Computed values

Compound & Space group & Method & Remark & Energy of mixing from Rb2TeBr6 and Rb2TeCl6 in the I4/m structure [meV/atom] \\
\hline
Rb2TeBr3Cl3 & No. 8 & rev-vdW-DF2 & doubtful: it includes the strain energy of another functional's geometry & 5.690 \\